Compound & Symmetry & System & Functional & Remark & Result \\
\hline
the reaction C2H2* → CHC* + H* on Cu(111) & - & - & optB88-vdW//rev-vdW-DF2 & not checked against measurements & reaction energy with each species adsorbed separately 0.65 eV \\
a-SiO2 with 4.1 Si-CH3 groups/nm² & - & etch step (*O)2Si(CH3)2 + HF(g) + H2O(g) → (*O)SiF(CH3)2 + *OH + H2O(g) (HF breaking the Si-O back bond, with H2O as the proton's relay), at the Si atom initially bonded to two O (1.64, 1.65 Å) and two C (1.84, 1.85 Å), 1.65 Å bond cleaved, 1.45 nm² surface cell & RPBE//r2SCAN+rVV10 & not checked against measurements; may include the release of crowding strain; one patch of a glass that a learned potential made; one site of one small amorphous model & net energy change from isolated reactants to isolated products -0.46 eV; ΔE (separated reactants → adsorbed products) -0.30 eV \\
aqueous [AsOCl(OH)]⁻ & - & trigonal pyramidal, singlet & B3LYP-D4/C-PCM with 12 explicit outer waters & - & As–Cl bond length (avg.) 2.458 Å; average arsenic–oxo bond length 1.700 Å; mean bond length ⟨As–OH⟩ 1.807 Å; number of solute–outer water hydrogen bonds with the solute as donor 1; count of accepted hydrogen bonds from outer-sphere water 4 \\
one Sc atom on free-standing monolayer 1H-WS2 with one W vacancy & - & - & HSE06+rVV10 on r2SCAN+rVV10 geometries & the same calculation in r2SCAN+rVV10 missed its lab check & binding energy at the most stable site, relative to the free atom (positive = bound) 11.30 eV; most favourable site energy, adatom on the perfect sheet taken as zero -9.87 eV \\
C-doped antipolar orthorhombic Pbca ZrO2 with 6.25% of the cation sites occupied by C & - & σ = 0, single SQS configuration, Zr30C2O64 & r2SCAN+rVV10 & not checked against measurements & relative energy (polar Pca2_1 phase = 0) -3.9 meV per formula unit \\
Cu_5 cluster on 1L-WSe2 & - & lowest-lying isomer found, unreacted with the support & rev-vdW-DF2 & the same calculation in r2SCAN+rVV10 missed its lab check & energy gain per atom on clustering of isolated adatoms (positive if clustering is favourable) 1.06 eV; dissociation energy for loss of one atom as an isolated adatom 1.50 eV; per-atom energy with the bulk metal as zero 1.53 eV; E_bind per atom, free-atom reference (positive = stable) 2.07 eV; E_frag (3 + 2 atoms, fragments adsorbed) 1.75 eV \\
gaseous Al(NH3) & - & name: amminealuminium & ωB97M-V without VV10//ωB97X-D3(BJ) & a structure keeps a stray imaginary mode & electric dipole moment 4.77 D \\
near-interface oxygen vacancy in a-SiO2/a-InGaZnO4 & - & 1.3 Å into the amorphous InGaZnO4 from interface 1, total charge +1, reaction: H in the O vacancy → the vacancy + H on a nearby anion & r2SCAN & one path at one site in one model; the products have a lower arrangement; not checked against measurements & reverse reaction barrier 0.51 eV; total-energy change from initial to final state 0.89 eV \\
one K atom on free-standing monolayer 1H-NbS2 with one S vacancy in the upper face & - & - & rev-vdW-DF2 & the same calculation in r2SCAN+rVV10 missed its lab check; a site away from the opening is lower & binding energy at the most stable site, relative to the free atom (positive = bound) 3.23 eV; energy at the most stable site relative to bulk K -2.40 eV; most favourable site energy, adatom on the perfect sheet taken as zero 0.34 eV \\
pair of neutral Si and Ni atoms in vacuum & - & lowest state found, referenced to the free atoms & scalar-relativistic Hartree-Fock & not checked against measurements & E_int at R = 0.5 Å 771.6 eV; E_int at R = 0.6 Å 446.2 eV; E_int at R = 0.7 Å 265.7 eV; E_int at R = 0.8 Å 154.5 eV; E_int at R = 0.9 Å 91.31 eV; E_int at R = 1 Å 55.81 eV \\
CO* on mixed Ru/Si-terminated RuSi(110) (CsCl structure) & - & - & rev-vdW-DF2 & this method missed its lab check & ΔE_ads (negative for stable adsorption) -1.77 eV; E_f [CH4(g)/H2O(g)/H2(g) reference] 0.98 eV \\
HfSiO4 in the amorphous state & - & one Kr atom, at the bottleneck of one simulation cell, within a ring of 3 Hf, 4 Si and 7 O, centered 1.94 Å from the nearest atom of the unperturbed glass, shortest contact Kr···O 2.53 Å & r2SCAN+rVV10 & not checked against measurements; a learned potential made the glass; bonds of the glass change & permeation barrier (highest point on the lowest-barrier path through the glass, relative to the free gas) 2.66 eV; bottleneck energy of the easiest diffusion path through the glass, relative to the most stable site 2.44 eV; ZPE correction to the permeation barrier 0.02 eV \\
gas-phase reaction SiH2Me2 + H2O → SiHMe2(OH) + H2 & - & - & ωB97M-V//PBE0-D3(BJ) & not checked against measurements; the barrier from the reactants' complex may be much higher & Δ‡H (one step, 298 K, from separated reactants) 146.3 kJ/mol; one-step Gibbs activation energy at 298 K and 1 bar with respect to the free reactants 188 kJ/mol; one-step Gibbs activation energy at 500 K and 1 bar with respect to the free reactants 217 kJ/mol; one-step Gibbs activation energy at 700 K and 1 bar with respect to the free reactants 245 kJ/mol \\
Rh & Fm-3m & under a constant hydrostatic pressure of 8 GPa, in tension along [111], other stresses relaxed, stress and strain counted from the hydrostatic state & RPBE & - & Cauchy stress at 1% tensile strain 4.65 GPa; Cauchy stress at 2.5% tensile strain 11.0 GPa; Cauchy stress at 5% tensile strain 20.1 GPa; Cauchy stress at 7.5% tensile strain 27.2 GPa \\
corundum (aluminum(III) oxide) & - & H replacing O (H_O), net charge -1, off-centre H in the optimised geometry, akin to an interstitial with an adjacent vacancy & HSE06 & - & interatomic distance between H and the closest of the aluminum atoms neighboring it or its unrelaxed position 1.61 Å; H–Al stretching force constant for the nearest Al among the neighbors of H and of its initial site 7.8 eV/Å²; 2nd shortest H–Al distance, counting neighbors of H and of its unrelaxed position 1.73 Å; H–Al stretching force constant for the 2nd nearest Al atom among the neighbors of H and of its initial site 1.6 eV/Å²; interatomic distance from H to each of its 2 nearest O among the neighbours of H and of its original site 2.07 Å; H–O stretching force constant for the 2 nearest O atoms among the neighbors of H and of its initial site 5.0 eV/Å² \\
adsorbed SiHCl2 on tetragonal MoSi2(112) (Si termination, 12.1 O/nm² preadsorbed) & - & slab cell with a surface area of 1.24 nm² & rev-vdW-DF2 & the surface itself rearranges; the layer has a lower arrangement that the search missed; may include a further rebuilding of the surface & net atoms-in-molecules (AIM) charge of the adsorbate -0.22 e; Δφ on adsorption -0.03 eV; ω_max of the adsorbate (harmonic) 2194 cm^-1 \\
HCN(ads) on Al3Sc(111) with Al/Sc termination & - & - & rev-vdW-DF2 & - & nearest-neighbour C_ads–Al_surf distance 2.06 Å; nearest-neighbour C_ads–Sc_surf distance 2.44 Å; nearest-neighbour N_ads–Al_surf distance 1.91 Å; nearest-neighbour N_ads–Sc_surf distance 2.16 Å; C–H bond distance in the adsorbate 1.11 Å; C–N bond distance in the adsorbate 1.51 Å \\
extra gallium atom in phosphosilicate glass with a 1:8 P-to-Si ratio & - & charge +3, Fermi level at the gap centre, ⟨lowest-energy site⟩ averaged over the simulation cells & r2SCAN+rVV10 on r2SCAN geometries & not checked against measurements; the glass is a bond-switching model & E_sol (ref. bulk Ga) 5.03 eV; solution energy relative to a free Ga atom 2.00 eV \\
m-zirconium(IV) oxide & - & N in an interstitial position (N_i), defect charge +3, C1 point symmetry & HSE06 at r2SCAN's lattice & - & mean separation of the defect's nitrogen atom from 2 neighbouring oxygen atoms 1.248 Å \\
the reaction RuF5(g) + 7 [Al(CH3)2Cl]2(g) → RuAl2(s) + 5 Al(CH3)2F(g) + 7 Al(CH3)Cl2(g) + 11 CH3(g) & - & - & optB88-vdW//rev-vdW-DF2 & this method missed its lab check, putting depositions too far uphill & ΔEel for the reaction 16.58 eV; ΔG at 200 °C with each gas at 1 bar 3.90 eV; ΔG at 300 °C with each gas at 1 bar 1.57 eV; ΔG at 400 °C with each gas at 1 bar -0.74 eV \\
beta-trisilicon tetranitride & - & Ti–H complex (Ti_Si–H_i), charge -1, Cs symmetry, local vibrational mode: the 8th highest of 8, mostly of atoms other than the defect's H, in a phonon gap & r2SCAN & may lie within the host's longitudinal optical band & lesser of the fractional contributions to the mode kinetic energy from the 2 Si neighbours 1.78 Å away from the H of the defect 0.04 \\
gaseous SiBr2I2 & - & name: dibromodiiodosilane & ωB97X-D3(BJ) & - & charge on the Si atom from Hirshfeld population analysis (HPA) 0.20 e; q_Hirshfeld per Br atom -0.07 e; q_Hirshfeld per I atom -0.03 e \\
tungstia & P21/c, #14 & Ga replacing W (Ga_W) & r2SCAN & this charge state isn't settled & Bader charge of the Ga atom in charge state +2 2.07 e; Bader charge of the Ga atom in charge state +1 2.09 e; Bader charge of the Ga atom in charge state 0 2.10 e; Bader charge of the Ga atom in charge state -3 2.11 e \\
CF adsorbed on single-layer MoS2 without a substrate & - & molecularly adsorbed at 0.72 per nm² & r2SCAN+rVV10 & not checked against measurements & binding energy to the surface (negative if bound) -0.62 eV \\